NaCuBrI(11-20) (space group P3m1) (film thickness 6.5 Å) was studied in BEEF-vdW, where its calculated smallest direct gap equals 2.511 eV.